{"formula": "amorphous SiO2 with one OH group to six Si (modelled as Si36O75H6)", "case": "one NH3 molecule, at one cell's bottleneck, centred 2.04 Å from the nearest atom of the undisturbed glass, closest contact H to O 2.18 Å, at the transition state", "xc": "r²SCAN+rVV10", "remark": "the glass is a bond-switching model; one of the path's saddles is unconfirmed, so the barrier may be too low; a lower path may be missing", "net Bader charge on the molecule [e]": 0.01, "bond length (maximum over the molecule's bonds) [angstrom]": 1.022, "Δr_max of the host atoms [angstrom]": 2.38, "host strain energy [eV]": 0.47, "host distortion energy retained after the gas is removed [eV]": 0.05}
{"formula": "amorphous TiSi2O6", "case": "one Cl2 molecule, at one cell's bottleneck, in a ring of 2 Ti, 4 Si and 6 O atoms, centred 2.27 Å from the nearest atom of the undisturbed glass, closest contact Cl to O 2.69 Å, at the transition state", "xc": "r²SCAN+rVV10", "remark": "a learned potential made the glass; bonds of the glass change; for the intact gas, which may also react with the glass", "net Bader charge on the molecule [e]": 0.02, "internuclear distance of the molecule's bond [angstrom]": 1.985, "Δr_max of the host atoms [angstrom]": 0.95, "host strain energy [eV]": 0.89}
{"formula": "SiOₓ (amorphous, x = 1.5, cell formula Si44O66)", "case": "one NH3 molecule, at one cell's bottleneck, in a ring of 9 Si and 6 O atoms, centred 1.85 Å from the nearest atom of the undisturbed glass, closest contact H to O 1.90 Å, at the transition state", "xc": "r²SCAN+rVV10", "remark": "the glass is a bond-switching model; for the intact gas, which may also react with the glass", "net Bader charge on the molecule [e]": 0.01, "bond length (maximum over the molecule's bonds) [angstrom]": 1.019, "Δr_max of the host atoms [angstrom]": 0.88, "host strain energy [eV]": 0.97}
{"formula": "GeO2 in non-crystalline form", "case": "one H2 molecule, at one cell's bottleneck, in a ring of 8 Ge and 8 O atoms, centred 2.21 Å from the nearest atom of the undisturbed glass, closest contact H to O 2.07 Å, at the transition state", "xc": "r²SCAN+rVV10", "remark": "a learned potential made the glass", "net Bader charge on the molecule [e]": 0.00, "internuclear distance of the molecule's bond [angstrom]": 0.742, "Δr_max of the host atoms [angstrom]": 0.23, "host strain energy [eV]": 0.07}
{"formula": "silicon-rich amorphous SiN:H network in which H makes up 13% of the atoms (Si52N56H16 cell)", "case": "one NH3 molecule, at one cell's bottleneck, centred 1.74 Å from the nearest atom of the undisturbed glass, closest contact H to N 1.57 Å, at the transition state", "xc": "r²SCAN+rVV10", "remark": "the glass is a bond-switching model; for the intact gas, which may also react with the glass; the gas reacts beyond the saddle; a lower path may be missing", "net Bader charge on the molecule [e]": -0.16, "bond length (maximum over the molecule's bonds) [angstrom]": 1.071, "Δr_max of the host atoms [angstrom]": 1.08, "host strain energy [eV]": 3.06}
{"formula": "Hf2Si2O5N2 in non-crystalline form", "case": "one triplet O2 molecule, at one cell's bottleneck, in a ring of 6 Si, 4 N and 2 O atoms, centred 2.14 Å from the nearest atom of the undisturbed glass, closest contact O to O 2.30 Å, at the transition state", "xc": "r²SCAN+rVV10", "remark": "a learned potential made the glass; the search can miss sites where the gas takes an electron or reacts; for the intact gas, which may also react with the glass", "net Bader charge on the molecule [e]": -0.14, "molecular spin population as a fraction of that of the isolated molecule": 0.93, "internuclear distance of the molecule's bond [angstrom]": 1.228, "Δr_max of the host atoms [angstrom]": 0.28, "host strain energy [eV]": 0.47}